DFT results

TiW₃(010) slab in Immm, 6.6 Å film by SevenNet-0 (machine-learned potential) => surface energy 3.5 J/m^2
CoNi₂Te₂(110) slab in Ibam, 10.3 Å film by HSE (remark: doubtful: it includes the strain energy of another functional's geometry) => surface energy 1.0 J/m^2